Task: estimate the HSE06 hybrid DFT result for Ba4CaTe5 [R-3m] (+3% biaxial strain in the (0001) plane).
Answer: strain normal to the (0001) plane -2.878 %

Q: What does PBEsol+DMFT give for CuGa2In2O8Zn [#6] (uniaxially strained by -1% along [010])?
A: The largest lasting moment of a d shell in the paramagnet is 0.928 μB and the largest instantaneous moment of a d shell is 0.967 μB.

Q: What does PBEsol+D3 give for Ag2S2Sr [#139]?
A: The shear modulus (Hill average) is 28.46 GPa, the Young's modulus (Hill average) is 76.26 GPa, the elastic constant C11 is 133.9 GPa, the elastic constant C12 is 52.49 GPa and the elastic constant C13 is 49.95 GPa.

Task: estimate the DFT (PBEsol) result for Al3O14Si2TaZn3 [#150].
Answer: electron effective mass 0.42 m_e